We ran HISS on an H interstitial near where Al2O3 meets the (110) face of In0.5Ga0.5As (8.0 Å into the In0.5Ga0.5As from interface 2, the lower (110) face of In0.5Ga0.5As against Al2O3, bonded to 1 As at charge +1, bonded to 1 Ga at charge -1) (remark: one site in one model; one charge is only metastable; its depth differs with its charge; the same calculation in HSE06 missed its lab check) and found that its transition level above valence band of In0.5Ga0.5As (+1/0) is 1.35 eV and its transition level above valence band of In0.5Ga0.5As (+1/-1) is 0.85 eV.